First-principles data

trigonal La2 Lu1 O6 Y1 (space group #156) (+0.5% [0001] uniaxial strain) was studied in GGA-PBE, where its average lateral strain equals -0.113 %. rhombohedral Hf1 Ni2 Sn2 Zr1 (space group #160) (+1% [0001] uniaxial strain) was studied in LDA, where its average lateral strain equals -0.268 %. rhombohedral Ge4 S1 Sn1 Te4 (space group #160) (+0.5% [11-20] uniaxial strain) was studied in rev-vdW-DF2, where its average lateral strain equals -0.154 %. CuMnSb (space group I-4m2) (+1% uniaxial strain along [001]) was studied in GGA-PBEsol, where its average lateral strain equals -0.357 %.